Computed values

NaF2H (P63/mmc, #194) / QSGW / calculated energy gap 13.76 eV
Li2HgSiSe4 (I-42m) / r2SCAN+SOC (remark: doubtful: it includes the strain energy of another functional's geometry) / E_form -0.85 eV/atom